Calculated properties

| formula | case | functional | remark | ΔE‡ relative to the adsorbed state [eV] | transition-state energy relative to the separated reactants [eV] | reverse barrier height referenced to the adsorbed products [eV] | overall activation energy with desorption included, taken as the largest climb from any state to a later one [eV] |
|---|---|---|---|---|---|---|---|
| F-covered amorphous SiO<sub>2</sub> (4.1 F atoms/nm²) | ligand transfer F* + HI → I* + HF, which hands I to a top Si atom (originally bonded to 3 O and 1 F), 1.45 nm² cell | ωB97M-V//r2SCAN+rVV10 with a CCSD(T) cluster correction | r2SCAN+rVV10 missed its lab check on barriers; one patch of a glass that a learned potential made; the surface is metastable, as it has a lower form | 2.29 | 1.98 | 1.30 | 2.29 |